With DD-PBE0 on HSE06 geometries, we obtain for a defect pair of substitutional zinc on the aluminum site and substitutional beryllium on the aluminum site (ZnAl–BeAl) in AlN (aluminium nitride) (charge +1, spin 3/2, about Cs symmetry, nucleus: N with 3 Al at 1.90 to 1.93 Å and 1 Zn at 2.11 Å, 5.29 Å from the atom with the most spin) (remark: a lower, rearranged state exists; a state with opposed spins is lower; the ground state is unsure) an isotropic ¹⁴N hyperfine coupling a of 4.56 MHz, an axial ¹⁴N hyperfine coupling b (A∥ = a + 2b) of 8.71 MHz, a quadrupole coupling eQVzz/h of ¹⁴N of 5.14 MHz and a net spin on the atom (in its Voronoi cell) of 0.553 electrons.